[LAK on r2SCAN geometries] amorphous InGaZnO₄ (a-InGaZnO₄), Zn atom (with a share of the trapped electrons; neighbours O at 2.03, 2.04 and 2.13 Å; nearest metal Ga at 2.56 Å; 1.8 Å from the defect) at an O vacancy (charge 0; the missing O was bonded to 1 In, 1 Ga and 1 Zn; nearest metals Ga at 1.7 Å, Zn at 1.8 Å, In at 2.4 Å, Zn at 3.2 Å and In at 3.4 Å) (remark: such values missed their lab check; a learned potential made the glass): QCC C_Q for Zn-67 = 15.9 MHz, EFG asymmetry parameter η = 0.03